DFT results

DFT-PBEsol gives the (001) facet of HgCd₂ in I4/mmm (d_slab = 17.3 Å) (remark: doubtful) a N(E) within ~0.2 eV of E_F of 0.423 states/eV per atom. DFT-PBEsol predicts that the (001) facet of Zn₂ZrF₈ in C2/m (d_slab = 8.5 Å) has a surface formation energy of 0.10 J/m^2.